Simulation summary

MoI4(g) + 10/3 SiH3N(CH3)2(g) → MoSi2(s) + 4/3 SiI3N(CH3)2(g) + 2 CH3NCH2(g) + 6 H2(g) by CCSD(T) with measured sublimation enthalpies and rev-vdW-DF2's formation energy of the solid => ΔH_rxn(298 K) -2.22 eV
reaction Ru(acac)2(CO)2(g) + 6 AlH3(N(CH3)3)(g) → RuAl6(s) + 6 N(CH3)3(g) + 2 CH3CHCH2(g) + 6 CO(g) + 10 H2(g), acac: acetylacetonate by ωB97M-V with measured sublimation enthalpies and rev-vdW-DF2's formation energy of the solid (remark: this method missed its lab check) => ΔH_rxn(298 K) 3.58 eV
reaction 1/2 [Cu(Me-amd)]2(g) + Zn(C2H5)2(g) → Cu(s) + Zn(Me-amd)(C2H5)(g) + 1/2 C2H4(g) + 1/2 C2H6(g), Me-amd: N,N'-dimethylacetamidinate by CCSD(T) with measured sublimation enthalpies => ΔH_rxn(298 K) -0.58 eV
reaction Co(iPr-amd)2(g) + 2 SiH3N(CH3)2(g) → CoSi2(s) + 4 CH2CNCCH(g) + 2 CH3NCH2(g) + 15 H2(g), iPr-amd: N,N'-diisopropylacetamidinate by ωB97M-V with measured sublimation enthalpies and rev-vdW-DF2's formation energy of the solid (remark: this method missed its lab check) => ΔH_rxn(298 K) 22.83 eV
reaction 9 MoO2Br2(g) + 13 SiCl4(g) + 26 H2(g) → Mo3Si(s) + 6 MoOBr3(g) + 12 SiO(g) + 52 HCl(g) by CCSD(T) with measured sublimation enthalpies and rev-vdW-DF2's formation energy of the solid => ΔH_rxn(298 K) 52.02 eV
reaction Co(tmeda)Cl2(g) + 3 Al(CH3)3(g) → CoAl(s) + 2 AlCl(g) + 13/2 C2H4(g) + 2 HCN(g) + 15/2 H2(g), tmeda: tetramethylethylenediamine by ωB97M-V with measured sublimation enthalpies and rev-vdW-DF2's formation energy of the solid (remark: this method missed its lab check) => ΔH_rxn(298 K) 9.92 eV
reaction Ni(CH2CHCH2)Cp(g) + SiCl4(g) + 3 H2(g) → NiSi(s) + CpH(g) + CH3CHCH2(g) + 4 HCl(g) by ωB97M(2) with measured sublimation enthalpies and rev-vdW-DF2's formation energy of the solid (remark: the same calculation in ωB97M-V missed its lab check) => ΔH_rxn(298 K) 2.36 eV
reaction Rh(C2H4)2Cp(g) + 5/2 N2H4(g) → Rh(s) + 2 C2H4(g) + 5 HCN(g) + 5 H2(g) by ωB97M-V with measured sublimation enthalpies (remark: this method missed its lab check) => ΔH_rxn(298 K) 3.40 eV
the reaction Ru(Me-amd)2(CO)2(g) + 5 O2(g) → Ru(s) + 6 CO2(g) + 4 HCN(g) + 7 H2(g), Me-amd: N,N'-dimethylacetamidinate by ωB97M-V with measured sublimation enthalpies (remark: this method missed its lab check) => ΔH_rxn(298 K) -15.63 eV
overall reaction TiF4(g) + 4 SiH3CH3(g) = TiSi2(s) + 2 SiF2(g) + 4 H2(g) + 4 CH4(g) by ωB97M(2) with measured sublimation enthalpies and rev-vdW-DF2's formation energy of the solid (remark: the same calculation in ωB97M-V missed its lab check) => ΔH_rxn(298 K) 0.07 eV
the reaction Sc(N(CH3)2)3(g) + 3 Al(CH3)3(g) + 3 H2(g) → Al3Sc(s) + 3 HCN(g) + 12 CH4(g) by CCSD(T) with measured sublimation enthalpies and rev-vdW-DF2's formation energy of the solid => ΔH_rxn(298 K) -3.70 eV
solid tungsten formation via WCl5(g) + 5/3 NH3(g) → W(s) + 5/6 N2(g) + 5 HCl(g) by CCSD(T) with measured sublimation enthalpies => ΔH_rxn(298 K) 0.68 eV
overall reaction 5 Ti(C6H6)2(g) + 12 SiHCl3(g) → Ti5Si3(s) + 10 C6H6(g) + 9 SiCl4(g) + 6 H2(g) by ωB97M-V with measured sublimation enthalpies and rev-vdW-DF2's formation energy of the solid (remark: this method missed its lab check) => ΔH_rxn(298 K) -10.35 eV
the reaction Cu(P(CH3)3)Cp(g) + 9/2 [AlH(CH3)2]2(g) → CuAl2(s) + AlCp(g) + 6 Al(CH3)3(g) + P(CH3)3(g) + 9/2 H2(g) by CCSD(T) with measured sublimation enthalpies and rev-vdW-DF2's formation energy of the solid => ΔH_rxn(298 K) 3.31 eV
reaction Ni(EtCp)2(g) + 3 Al(N(CH3)2)3(g) → NiAl3(s) + 23/2 C2H2(g) + 9 HCN(g) + 20 H2(g) by ωB97M(2) with measured sublimation enthalpies and rev-vdW-DF2's formation energy of the solid (remark: the same calculation in ωB97M-V missed its lab check) => ΔH_rxn(298 K) 42.77 eV
reaction Ni(acac)2(g) + 12 N2O(g) → Ni(s) + 6 CO2(g) + 4 CO(g) + 7 H2(g) + 12 N2(g), acac: acetylacetonate by CCSD(T) with measured sublimation enthalpies => ΔH_rxn(298 K) -31.98 eV